At the harmonic transition-state theory on optB88-vdW//rev-vdW-DF2 level, the reaction CHCHCHCHCCH* + O* → CHCCHCHCCH* + OH* on W(110) (remark: the same calculation in rev-vdW-DF2 missed its lab check on barriers) shows a log10 of the forward rate coefficient in s⁻¹ per surface site at 200 °C, for unit coverages of the reactants of -3.8, a log10 of the forward rate coefficient in s⁻¹ per surface site at 300 °C, for unit coverages of the reactants of -0.7, a log10 of the forward rate coefficient in s⁻¹ per surface site at 400 °C, for unit coverages of the reactants of 1.4 and a base-10 logarithm of the per-site reverse rate constant in s⁻¹ at 300 °C and unit coverages of 0.3.

At the harmonic transition-state theory on rev-vdW-DF2 level, ring ligand loss from adsorbed Ni(cyclo[CCHCHCHCH])(CH₂CHCH₂) to give Ni(CH₂CHCH₂)* and cyclo[CCHCHCHCH]* on the Al termination of NiAl(100) (remark: this method missed its lab check on barriers; an adsorbate's ring lies on the surface, and has nearly left its metal; the saddle has no imaginary mode on a rigid slab; close to its periodic image, so may depend on the cell's size) shows a log10 k_f(200 °C) in s⁻¹ of 7.1, a log10 k_f(300 °C) in s⁻¹ of 8.2 and a log10 k_f(400 °C) in s⁻¹ of 9.0.